Pu₃BiTl₃Se₈ in R-3m, #166 by r2SCAN+rVV10 => average net Bader charge per Tl atom 0.58 e, average net Bader charge per Bi atom 1.15 e, average net Bader charge per Pu atom 1.76 e, average net Bader charge per Se atom -1.02 e
K3I2Br in P-3m1 by r2SCAN+rVV10 => average net Bader charge per K atom 0.83 e, average net Bader charge per I atom -0.82 e, average net Bader charge per Br atom -0.85 e
AlScSr₂Te₅ in Cmc2₁, #36 by r2SCAN+rVV10 => average net Bader charge per Sr atom 1.50 e, average net Bader charge per Sc atom 1.71 e, average net Bader charge per Al atom 1.99 e, average net Bader charge per Te atom -1.34 e
Mn₅LaGe₃ in Cmcm, #63 by r2SCAN => average net Bader charge per La atom 1.58 e, average net Bader charge per Mn atom 0.41 e, average net Bader charge per Ge atom -1.21 e
C₆H₁₄Mo₂N₂O₈S₄Zn in P2₁, #4 by r2SCAN+rVV10 => average net Bader charge per S atom -0.60 e
SrPd5 in P6/mmm by r2SCAN => average net Bader charge per Sr atom 1.44 e, average net Bader charge per Pd atom -0.29 e
Ru₆Th₂C₅ in P4/mbm, #127 by r2SCAN => average net Bader charge per Th atom 2.04 e, average net Bader charge per Ru atom 0.02 e, average net Bader charge per C atom -0.84 e
Sc₃Sb₂S in P-3m1, #164 by r2SCAN => average net Bader charge per Sc atom 1.59 e, average net Bader charge per Sb atom -1.58 e, average net Bader charge per S atom -1.61 e
TaCaK₅P₄ in Cc, #9 by r2SCAN+rVV10 => average net Bader charge per K atom 0.75 e, average net Bader charge per Ca atom 1.46 e, average net Bader charge per Ta atom 1.54 e, average net Bader charge per P atom -1.69 e
Sn₂(OH)₂Cl₆·5H₂O in C2/c, #15 by r2SCAN+rVV10 => average net Bader charge per Sn atom 2.38 e, average net Bader charge per O atom -1.26 e, average net Bader charge per H atom 0.64 e, average net Bader charge per Cl atom -0.61 e
PuCu₂Ba₂Se₅ in C2/m, #12 by r2SCAN+rVV10 => average net Bader charge per Ba atom 1.44 e, average net Bader charge per Cu atom 0.36 e, average net Bader charge per Pu atom 1.75 e, average net Bader charge per Se atom -1.07 e
MnPd3O8 in R-3m by r2SCAN => average net Bader charge per Mn atom 1.96 e, average net Bader charge per Pd atom 1.48 e, average net Bader charge per O atom -0.80 e
Cu₃Te₄ in C2/m, #12 by r2SCAN+rVV10 => average net Bader charge per Cu atom 0.18 e, average net Bader charge per Te atom -0.14 e
ZnAg₃Pd₄ in I4/mmm, #139 by r2SCAN => average net Bader charge per Pd atom -0.20 e, average net Bader charge per Ag atom 0.09 e, average net Bader charge per Zn atom 0.52 e
InAuLa₆ in I4/mmm, #139 by r2SCAN => average net Bader charge per La atom 0.48 e, average net Bader charge per Au atom -1.52 e, average net Bader charge per In atom -1.35 e
Cs2RbMn2Br7 in I4/mmm by r2SCAN+U+rVV10 => average net Bader charge per Cs atom 0.85 e, average net Bader charge per Rb atom 0.87 e, average net Bader charge per Mn atom 1.36 e, average net Bader charge per Br atom -0.76 e
CoHf₂Ge in Amm2, #38 by r2SCAN => average net Bader charge per Hf atom 1.48 e, average net Bader charge per Co atom -1.33 e, average net Bader charge per Ge atom -1.63 e
C₁₂H₂₄N₂O₆S₂V in P1, #1 by r2SCAN+rVV10 => average net Bader charge per N atom -1.14 e, average net Bader charge per H atom 0.14 e, average net Bader charge per V atom 2.07 e, average net Bader charge per C atom 0.35 e, average net Bader charge per O atom -1.19 e, average net Bader charge per S atom -0.04 e
AgTc₂Ti₃ in P4/mmm, #123 by r2SCAN => average net Bader charge per Ti atom 1.29 e, average net Bader charge per Tc atom -1.43 e, average net Bader charge per Ag atom -1.01 e
CaPtO3 in R-3 by r2SCAN => average net Bader charge per Ca atom 1.59 e, average net Bader charge per Pt atom 1.58 e, average net Bader charge per O atom -1.06 e
Ba2SrGa2 in Immm by r2SCAN => average net Bader charge per Ba atom 0.99 e, average net Bader charge per Sr atom 1.13 e, average net Bader charge per Ga atom -1.56 e
Ag₅Mg₁₂Ba₂ in R-3m, #166 by r2SCAN => average net Bader charge per Ba atom 1.02 e, average net Bader charge per Mg atom 0.94 e, average net Bader charge per Ag atom -2.66 e
ZnAu₄Pd in C2/m, #12 by r2SCAN => average net Bader charge per Pd atom -0.01 e, average net Bader charge per Au atom -0.17 e, average net Bader charge per Zn atom 0.71 e
Pt₃Ir₂V₃ in Immm, #71 by r2SCAN => average net Bader charge per V atom 1.27 e, average net Bader charge per Ir atom -0.54 e, average net Bader charge per Pt atom -0.91 e
AlLaS₃ in P2₁/c, #14 by r2SCAN => average net Bader charge per La atom 1.93 e, average net Bader charge per Al atom 2.35 e, average net Bader charge per S atom -1.43 e
Ba6ZnIn5 in Cmmm by r2SCAN => average net Bader charge per Ba atom 1.11 e, average net Bader charge per Zn atom -0.91 e, average net Bader charge per In atom -1.15 e
Ni₁₅NbSi₄ in P4/mmm, #123 by r2SCAN => average net Bader charge per Nb atom 1.28 e, average net Bader charge per Ni atom -0.20 e, average net Bader charge per Si atom 0.42 e
C24H28Cl4N4O4Pt in P-1 by r2SCAN+rVV10 => average net Bader charge per N atom -0.96 e, average net Bader charge per H atom 0.10 e, average net Bader charge per Pt atom 1.23 e, average net Bader charge per C atom 0.23 e, average net Bader charge per O atom -0.98 e, average net Bader charge per Cl atom -0.45 e
Bi2Pd3O8 in C2/m by r2SCAN => average net Bader charge per Bi atom 2.00 e, average net Bader charge per Pd atom 1.34 e, average net Bader charge per O atom -1.00 e
V₂S₃ in P2₁/c, #14 by r2SCAN => average net Bader charge per V atom 1.51 e, average net Bader charge per S atom -1.01 e
Ti₂NpNa₂S₆ in C2/m, #12 by r2SCAN => average net Bader charge per Na atom 0.87 e, average net Bader charge per Np atom 1.94 e, average net Bader charge per Ti atom 1.77 e, average net Bader charge per S atom -1.20 e
NiLaGeSi in Cmcm, #63 by r2SCAN => average net Bader charge per La atom 1.49 e, average net Bader charge per Ni atom -0.69 e, average net Bader charge per Ge atom -0.76 e, average net Bader charge per Si atom -0.04 e